At the HSE06 hybrid DFT level, interstitial H near the interface of Al2O3 on GaN(0001) (3.7 Å into the amorphous Al2O3 from interface 1, the Ga face, (0001), of GaN against Al2O3, bonded to 1 O at charge +1, bonded to 1 Al at charge -1) (remark: one site in one model; its depth differs with its charge; this method missed its lab check) shows an effective correlation energy U (charge 0) of -3.57 eV.

According to RPBE//rev-vdW-DF2, OH-covered N/Ti-terminated TiN(100) (1.07 nm² cell) (remark: not checked against measurements) has a mean formation energy per adsorbate (0.9 per nm², against H2O(g) and H2(g)) of -0.67 eV, a mean formation energy per adsorbate (3.7 per nm², against H2O(g) and H2(g)) of -0.73 eV, a mean formation energy per adsorbate (5.6 per nm², against H2O(g) and H2(g)) of -0.71 eV, a mean formation energy per adsorbate (7.5 per nm², against H2O(g) and H2(g)) of -0.69 eV, a mean formation energy per adsorbate (9.3 per nm², against H2O(g) and H2(g)) of -0.65 eV and a mean formation energy per adsorbate (11.2 per nm², against H2O(g) and H2(g)) of -0.61 eV.

According to r2SCAN+rVV10, Sn(NMe2)4 adsorbed on bare RuAl(110) (coverage 1.00 per nm², intact) (remark: partly dissociated, with a bond stretched by over 18%; at best metastable, as a reacted form is lower in r2SCAN+rVV10) has a largest change in C-H bond length on adsorption of 0.066 Å and a largest change in C-N bond length on adsorption of -0.015 Å.

At the HSE06 hybrid DFT level, copper incorporated on the silicon sublattice in quartz (silicon dioxide) (P3_221) (charge +1, spin 2, about C2 symmetry, nucleus: O with 1 Si at 1.69 Å and 1 Cu at 1.98 Å, 1.98 Å from the atom with the most spin, mean of 2 alike) (remark: a lower, rearranged state exists) shows an isotropic ¹⁷O hyperfine coupling a of -17.1 MHz, an axial ¹⁷O hyperfine coupling b (A∥ = a + 2b) of -31.3 MHz, a quadrupole coupling eQVzz/h of ¹⁷O of -13.8 MHz, a field-gradient asymmetry η of 0.47, a net spin on the atom (in its Voronoi cell) of 0.913 electrons and a net s spin on the atom (in its PAW sphere) of 0.015 electrons.

At the r2SCAN-D4/SMD//B3LYP-D4 level, cleavage of the Si–O bond in Si(CH3)(OH)2-OSi(OH)3, a molecular model of low-k organosilicate glass, by aqueous H3PO4 (3 further explicit waters, etchant at 1 mol/L, a second alternative to the lowest path found, associative path) (remark: this method missed its lab check) shows a Gibbs energy barrier at 25 °C (largest rise from the reactants or any minimum reached first) of 88.0 kJ/mol.

According to RPBE, Ta_2 on clean distorted-cubic TaN(100) (lowest form found, unreacted with the surface) (remark: the same calculation in r2SCAN+rVV10 missed its lab check; rests on an intact structure that is metastable against reacting with the surface; a soft, vacancy-free slab, unlike the real crystal) has a binding energy per atom against isolated adatoms (positive if bound) of 0.91 eV, an energy to detach one atom as an isolated adatom of 1.82 eV, an energy per atom relative to the bulk metal of 2.24 eV and a binding energy per atom against free atoms (positive if bound) of 5.23 eV.

At the r2SCAN meta-GGA level, O at the (11-22)[1-100] symmetric tilt grain boundary in hcp Ru (substituting on the most open Ru site, one solute atom per 0.95 nm²) (remark: this method missed its lab check; the solute relaxes over 1 Å off that site) shows a segregation energy from an interstitial site in bulk Ru (negative if bound) of 0.08 eV.

At the scalar-relativistic ωB97M-V level, a neutral Br atom interacting with a neutral Bi atom in vacuum (lowest electronic state found, relative to the separate atoms) (remark: not checked against measurements) shows an interaction energy (0.8 Å apart) of 672.6 eV, an interaction energy (0.9 Å apart) of 416.7 eV and an interaction energy (1 Å apart) of 263.7 eV.

At the r2SCAN+rVV10 level, B1-phase AlN with Li occupying 16.7% and V occupying 16.7% of cation sites (stress-free, one quasi-random Al32Li8V8N48 cell) (remark: this method missed its lab check; a structure wasn't relaxed in its final electronic state; a structure has almost no gap, so the k-mesh may be too coarse; sensitive to the k-mesh or electronic state) shows an energy relative to the wurtzite phase of -0.9 meV per formula unit.

At the RPBE on rescaled r2SCAN geometries level, a free-standing 0.5 nm thick (100) film of NbP (I41md) (3 atomic layers) (remark: not checked against measurements) shows an excess energy over the bulk crystal (0 K) of 0.980 eV/atom and an excess energy per nominal surface area (0 K) of 2.43 J/m².

According to HSE06 hybrid DFT, an O-vacancy defect near the Hf0.5Zr0.5O2(100) (orthorhombic)/SiO2 (amorphous) interface (4.5 Å into the orthorhombic Hf0.5Zr0.5O2 from interface 1, at a site bonded to 2 Hf + 1 Zr) (remark: one site in one model; this method missed its lab check) has an effective correlation energy U (charge +1) of 0.20 eV.

According to HSE06 hybrid DFT, indium diffusing interstitially in c-silicon (path: the lowest for long-range travel, charge +1) (remark: a rival form or path lies close; the same calculation in r2SCAN missed its lab check) has a migration volume (positive if pressure raises the barrier) of 1.8 Å³, a slope of the migration barrier with tensile biaxial strain in the (001) plane (minimum over orientations) of -30 meV/%, a slope of the migration barrier with tensile biaxial strain in the (001) plane (maximum over orientations) of 19 meV/%, a slope of the migration barrier with tensile strain under uniaxial stress along [110] (minimum over orientations) of -56 meV/% and a slope of the migration barrier with tensile strain under uniaxial stress along [110] (maximum over orientations) of 73 meV/%.